{"formula": "HfZr3O8", "sg": "P1", "xc": "MACE-MPA-0 (machine-learned potential)", "cell volume per atom [Å³ per atom]": 12}
{"formula": "In4Te3S", "sg": "Pm", "xc": "MACE-MPA-0+D3(BJ) (machine-learned potential)", "K0 [GPa]": 17}